First-principles data

Calculations on a (0001) film of AuMg3 (about 8 Å thick, with Al for the outermost Mg) with PBE yield a theoretical bandgap energy of 0.0 eV.

With LDA, we obtain for Fe2Ni (I4/mmm, #139) (under -0.5% of biaxial strain in the (001) plane) a cell parameter a of 2.387 Å and a cell parameter along the c axis of 10.88 Å.

Calculations on the (11-20) surface of CoAl (P-6m2) (4.1 Å film) with PBEsol yield a specific surface energy of 2.3 J/m^2.

With PBEsol, we obtain for TaNbC (P3m1) an electronic density of states near the Fermi level (within about 0.4 eV) of 0.376 states/eV per atom.